Calculated properties

We ran GGA-PBEsol on LiCaMg4Pd (space group Cmcm) and found that its shear modulus is 18 GPa and its Young's modulus is 46 GPa.
We ran r²SCAN on GaAlP2 (space group R3m) and found that its shear modulus is 54 GPa and its Young's modulus is 136 GPa.
When Sc2BC2 (space group I4/mmm) is calculated with GGA-PBEsol, the shear modulus is 77 GPa and the Young's modulus is 197 GPa.
We ran r2SCAN+rVV10 on TeS4O14 (space group P21/c) and found that its shear modulus is 16 GPa and its Young's modulus is 38 GPa.
We ran r2SCAN+rVV10 on Ga2Te5 (space group Pnnm) and found that its shear modulus is 15 GPa and its Young's modulus is 39 GPa.
When Hf5ON4 (space group I4/m) is calculated with r²SCAN, the shear modulus is 139 GPa and the Young's modulus is 356 GPa.
We ran r²SCAN on Mg2IrTcO6 (space group P21/c) and found that its shear modulus is 78 GPa and its Young's modulus is 207 GPa.
We ran r²SCAN on Tc4C (space group R-3m) and found that its shear modulus is 148 GPa and its Young's modulus is 386 GPa.
We ran GGA-PBEsol on ordered Hf0.5Zr0.5Be2 (space group P6/mmm) and found that its shear modulus is 105 GPa and its Young's modulus is 248 GPa.
We ran r2SCAN+rVV10 on Pd3As2Se4 (space group C2/c) and found that its shear modulus is 26 GPa and its Young's modulus is 68 GPa.
When AlS (space group Pnma) is calculated with r²SCAN, the shear modulus is 21 GPa and the Young's modulus is 49 GPa.
When La2O2Te3I2 (space group P-3m1) is calculated with r2SCAN+rVV10, the shear modulus is 16 GPa and the Young's modulus is 40 GPa.
We ran r²SCAN on Mg5ZrTa2N8 (space group Cm) and found that its shear modulus is 48 GPa and its Young's modulus is 128 GPa.
When KBaHfNbO6 (space group F-43m) is calculated with r²SCAN, the shear modulus is 113 GPa and the Young's modulus is 281 GPa.
When B3ON2F (space group Pnma) is calculated with r2SCAN+rVV10, the shear modulus is 34 GPa and the Young's modulus is 84 GPa.
When AgAuSiSe3 (space group P21/c) is calculated with r2SCAN+rVV10, the shear modulus is 8 GPa and the Young's modulus is 21 GPa.
We ran r²SCAN on K2Ge2TaNbO10 (space group Pc) and found that its shear modulus is 44 GPa and its Young's modulus is 108 GPa.
We ran r2SCAN+rVV10 on Li7MgCu4Ge3Si (space group P-43m) and found that its shear modulus is 49 GPa and its Young's modulus is 120 GPa.
When Mg4Cu20CdZn15 (space group R-3m) is calculated with r²SCAN, the shear modulus is 41 GPa and the Young's modulus is 111 GPa.
We ran r²SCAN on BeGa2GeN4 (space group I-42m) and found that its shear modulus is 129 GPa and its Young's modulus is 317 GPa.
We ran r2SCAN+rVV10 on ZnBe2Te3 (space group P3m1) and found that its shear modulus is 35 GPa and its Young's modulus is 87 GPa.
We ran r²SCAN on Ti3SnC2 MAX phase (space group P63/mmc) and found that its shear modulus is 122 GPa and its Young's modulus is 295 GPa. Experimentally, Ti3SnC2 (P63/mmc) has a Young's modulus of 245 GPa (312 MAX phase, polycrystal, 298 K, nanoindentation).
When Sc3Te2Se (space group R-3m) is calculated with r²SCAN, the shear modulus is 42 GPa and the Young's modulus is 106 GPa.
We ran r²SCAN on Sn4As3Se (space group I4/mmm) and found that its shear modulus is 34 GPa and its Young's modulus is 88 GPa.